Computed values

DFT (PBEsol) run on Rb2CaZn2Se3S (space group Cm) finished: volume = 26.5 Å³/atom
SevenNet-0 (machine-learned potential) run on Cr2Fe (space group Fmmm) finished: volume = 11.4 Å³/atom
SevenNet-l3i5 (machine-learned potential) run on Zr3TaN (space group Pm-3m) finished: volume = 18.9 Å³/atom
MACE-MPA-0 (machine-learned potential) run on TaV3Mn2Os2 (space group I4mm) finished: volume = 13.5 Å³/atom
PET-MAD-S 1.6 (machine-learned potential) run on Sr2Zn3 (space group Cmce) finished: volume = 25.9 Å³/atom
PET-OMat-S (machine-learned potential) run on NbVCu4 (space group C2/m) finished: volume = 13.2 Å³/atom
hybrid DFT (HSE06) run on LaScO2Se (space group Cmcm) finished: volume = 18.0 Å³/atom
MACE-MPA-0 (machine-learned potential) run on Ti2Ag3Al3 (space group Pmmm) finished: volume = 16.5 Å³/atom
PET-OMAD-S (machine-learned potential) run on InGa3AsSb3 (space group Pmm2) finished: volume = 28.4 Å³/atom
MACE-MPA-0 (machine-learned potential) run on Sr2YO3 (space group C2/m) finished: volume = 16.8 Å³/atom
PET-OMAD-S (machine-learned potential) run on Zn4Ga (space group C2/m) finished: volume = 14.9 Å³/atom
MACE-MPA-0 (machine-learned potential) run on Nb3Mo3PbGe (space group R3) finished: volume = 17.3 Å³/atom
PET-OMat-S (machine-learned potential) run on Fe2Pt4Ni3 (space group C2/m) finished: volume = 12.9 Å³/atom
DFT (PBEsol) run on Au3VSe4 (space group P-43m) finished: volume = 26.6 Å³/atom
DFT (PBEsol) run on CrCo3 (space group P63/mmc) (remark: doubtful) finished: volume = 10.2 Å³/atom
DFT (r2SCAN) run on SrScCuSeTe2 (space group Cmcm) finished: volume = 26.0 Å³/atom